DFT-PBE gives Y2MnTe4 in No. 227 a volumetric mass density of 5.12 g cm⁻³, a decomposition energy ΔE_d (compound minus competing phases) of 38 meV atom⁻¹ and a crystal binding energy relative to isolated atoms of 4.17 eV atom⁻¹.
DFT-r2SCAN predicts that Hf4CuSi4 in No. 12 has a volumetric mass density of 10.07 g cm⁻³, a decomposition energy ΔE_d (compound minus competing phases) of -9 meV atom⁻¹, a crystal binding energy relative to isolated atoms of 6.13 eV atom⁻¹ and a DOS at the Fermi level of 0.32 per eV per atom.